DFT results

Crystal & Space group & Case & Functional & Remark & Result \\
\hline
wurtzite gallium nitride & - & (P_N + Fᵢ) complex, charge 0, spin 1/2, about Cs symmetry, nucleus: Ga with 3 N at 1.92 to 1.95 Å, 1 F at 2.11 Å and 1 P at 2.35 Å, 2.35 Å from the atom with the most spin & DD-PBE0 on HSE06 geometries & this charge is never the stable one & ⁶⁹Ga quadrupole coupling constant 37.7 MHz; Voronoi spin population of the atom 0.048 electrons \\
tetragonal Ga₃Ta₅ & #140 & DFT-r2SCAN optimised crystal structure & PBEsol & - & a-axis ρ₀λ figure of merit in the constant-mean-free-path approximation 30.4 ×10⁻¹⁶ Ω m²; (ρ₀λ)_c, constant mean free path 13.3 ×10⁻¹⁶ Ω m²; ρλ product (constant mean free path, from the direction-averaged conductivity) 21.3 ×10⁻¹⁶ Ω m² \\